Task: estimate the r²SCAN result for the Σ55 (756)[11-2] symmetric tilt grain boundary in bcc Nb.
Answer: shortest Nb-Nb distance 2.47 Å